NbW3 [Fm-3m] | DFT (r2SCAN) | nearest neighbours (Nb–W): 2.77 Å | nearest neighbours (W–W): 2.77 Å
Zr6FeCo [Amm2] | DFT (r2SCAN) | mean Bader basin volume (Zr): 19.6 Å³ | mean Bader basin volume (Fe): 21.3 Å³ | mean Bader basin volume (Co): 21.2 Å³